compound  space group  functional  volume-specific absorption cross-section σ_abs/V of a small sphere in H₂O (400–700 nm) [μm²/μm³]  volume-specific absorption cross-section σ_abs/V of a small sphere in H₂O (700–1350 nm) [μm²/μm³]
Y-Zn-Sn compound Y2Zn3Sn3  Pmmm  r2SCAN meta-GGA  13  3.9